Computed values

compound; case; theory; remark; transition level above valence band of amorphous InGaZn4O7 (+2/0) [eV]; transition level below conduction band of amorphous InGaZn4O7 (+2/0) [eV]; transition level above valence band of amorphous HfO2 (+2/0) [eV]; transition level below conduction band of amorphous HfO2 (+2/0) [eV]
interstitial O near the interface of amorphous HfO2 on amorphous InGaZn4O7; 1.0 Å into the amorphous InGaZn4O7 from interface 2, bonded to 2 O at charge +2, bonded to 2 Hf + 1 Zn at charge -2; HSE06 hybrid DFT; "one site in one model; the defect moves or rebonds away from this site; this method missed its lab check"; 1.05; 1.42; 1.07; 4.48